Simulation summary

With HSE06 on r2SCAN geometries, we obtain for Ge-doped GaN (P63mc, 2.78% of N sites substituted, 1.2×10²¹ cm⁻³) (regularly spaced neutral dopants, constrained to the pristine r2SCAN cell, no SO coupling) (remark: not checked against measurements) a computed mean energy of the second-lowest minority-spin impurity band in the gap (above the valence band edge) of 1.47 eV, a computed bottom of the second-lowest minority-spin impurity band in the gap (above the valence band edge) of 1.25 eV, a computed top of the second-lowest minority-spin impurity band in the gap (above the valence band edge) of 2.14 eV, a filling of the second-lowest minority-spin impurity band in the gap of 75 %, a share on Ge of the second-lowest minority-spin impurity band in the gap of 33 % and a projected weight on the germanium dopant's neighbours of the second-lowest minority-spin impurity band in the band gap of 29 %.
With TASK on r2SCAN geometries, we obtain for GaN:Ge (P6_3mc, N_Ge = 6.1×10²⁰ cm⁻³, substitutional on 1.39% of the N sublattice) (regularly spaced neutral dopants, constrained to the pristine r2SCAN cell, no SO coupling) (remark: not checked against measurements) a computed mean energy of the second-lowest minority-spin impurity band in the gap (above the valence band edge) of 1.23 eV, a computed bottom of the second-lowest minority-spin impurity band in the gap (above the valence band edge) of 1.16 eV, a computed top of the second-lowest minority-spin impurity band in the gap (above the valence band edge) of 1.30 eV, a filling of the second-lowest minority-spin impurity band in the gap of 50 %, a share on Ge of the second-lowest minority-spin impurity band in the gap of 31 % and a projected weight on the germanium dopant's neighbours of the second-lowest minority-spin impurity band in the band gap of 25 %.